Simulation summary

Task: estimate the DFT-PBEsol result for the (100) surface of Zr3N2 (space group Immm) (9.8 Å film).
Answer: density of states within about 0.2 eV of the Fermi level 0.696 states/eV per atom